DFT results

BiCoSe [Pmn21]
functional: r2SCAN meta-GGA
heat of formation: -0.14 eV/atom

TaVCrRu [P4mm]
functional: r2SCAN meta-GGA
heat of formation: -0.24 eV/atom

Rb2GeOTeSe [C2/m]
functional: r²SCAN+rVV10
heat of formation: -1.23 eV/atom

PbRuCl6 [C2/m]
functional: r²SCAN+rVV10
heat of formation: -0.97 eV/atom

Rb4MnPu3S8 [R-3m]
functional: r²SCAN+rVV10
heat of formation: -1.74 eV/atom

Nb2W3B2 [C2/m]
functional: r2SCAN meta-GGA
heat of formation: -0.38 eV/atom

FeNi5 [C2/m]
functional: r2SCAN meta-GGA
heat of formation: -0.05 eV/atom

CuV4S8 [F-43m]
functional: r2SCAN meta-GGA
heat of formation: -1.02 eV/atom

HgNiF2 [Fdd2]
functional: r²SCAN+U
heat of formation: -1.48 eV/atom

W2N3 [Cm]
functional: r2SCAN meta-GGA
heat of formation: -0.56 eV/atom

BaLaNi4Si2 [P-6m2]
functional: r2SCAN meta-GGA
heat of formation: -0.54 eV/atom

K3NaPu2O6 [C2/c]
functional: r2SCAN meta-GGA
heat of formation: -2.58 eV/atom

Fe2RhSi [P4mm]
functional: r2SCAN meta-GGA
heat of formation: -0.37 eV/atom

LaFeGeH [P4/nmm]
functional: r2SCAN meta-GGA
heat of formation: -0.61 eV/atom

C17H13NO [P-1]
functional: r²SCAN+rVV10
heat of formation: -0.07 eV/atom

CsPbMgCl6 [P312]
functional: r²SCAN+rVV10
heat of formation: -1.73 eV/atom

UNi5Si3 [Pnma]
functional: r2SCAN meta-GGA
heat of formation: -0.59 eV/atom

Cd3MnBr8 [R-3m]
functional: r²SCAN+U+rVV10
heat of formation: -1.10 eV/atom

La2Pd9Bi [P4/mmm]
functional: r2SCAN meta-GGA
heat of formation: -0.61 eV/atom

MnNbO4 [C2/m]
functional: r²SCAN+U
heat of formation: -2.58 eV/atom

SrRh [Cmcm]
functional: r2SCAN meta-GGA
heat of formation: -0.24 eV/atom

Mg5PdAu4 [P4/mmm]
functional: r2SCAN meta-GGA
heat of formation: -0.63 eV/atom

V2Rh3Cu [P2/m]
functional: r2SCAN meta-GGA
heat of formation: -0.29 eV/atom

KAc2CuO5 [P4/mbm]
functional: r2SCAN meta-GGA
heat of formation: -2.51 eV/atom

CuCr3(PO4)4 [Pm]
functional: r²SCAN+U
heat of formation: -2.25 eV/atom

TiIr3Zn2 [Cmmm]
functional: r2SCAN meta-GGA
heat of formation: -0.62 eV/atom

Sc3I7Br [P3m1]
functional: r²SCAN+rVV10
heat of formation: -1.45 eV/atom

Zr2TiNi4Sb4 [I-42m]
functional: r2SCAN meta-GGA
heat of formation: -0.68 eV/atom

Ba2Ni3Ga5 [Ibam]
functional: r2SCAN meta-GGA
heat of formation: -0.33 eV/atom

AgAs2O6 [C2/m]
functional: r2SCAN meta-GGA
heat of formation: -1.04 eV/atom

Gd3Ru2Ge3 [Cmcm]
functional: r2SCAN meta-GGA
heat of formation: -0.78 eV/atom

V5Ni [Cmmm]
functional: r2SCAN meta-GGA
heat of formation: -0.07 eV/atom